1. PbNbCSn (R3m): rVV10 formation energy 0.28 eV atom⁻¹
2. TlSbI4 (Cmmm): PET-OMAD-S (machine-learned potential) formation energy -0.52 eV atom⁻¹
3. Ca3Ni2O5 (Cm): PBE+U formation energy -2.29 eV atom⁻¹
4. NbSnS4 (P-6m2): rev-vdW-DF2 formation energy -0.69 eV atom⁻¹